Calculated properties

A neutral Se-on-S antisite in RbAg2PS2Se2 (space group C2) (32-atom cell) was studied in r2SCAN meta-GGA, where its calculated widest band gap in the vicinity of the Fermi level equals 1.262 eV and its calculated gap between the highest occupied and lowest unoccupied levels equals 1.262 eV.
The (001) surface of Ca3Pt4Ga2 (space group C2/m) (16.9 Å film) was studied in HSE06 hybrid DFT (remark: doubtful: it includes the strain energy of another functional's geometry), where its E_surf equals 0.98 J m-2.
Within DFT (PBEsol), a neutral rhodium vacancy (site 3 of 3) in V3Rh5 (space group Amm2) (32-atom supercell, Rh-rich conditions) is found to have a formation energy E_f of 3.01 eV.
An arsenic substitutional on tungsten in D019 WIr3 (substitution level 1/6) was studied in r2SCAN meta-GGA, where its cell parameter a equals 5.514 Å, its unit-cell parameter c equals 4.425 Å, its avg. dopant–NN distance (12 neighbors) equals 2.773 Å and its relative change in volume per atom equals 0.255 %.